DFT results

Calculations on a sheet of Ta2WS6 (Cm) (1 layer) with DFT-LDA yield a WF of 6.1 eV.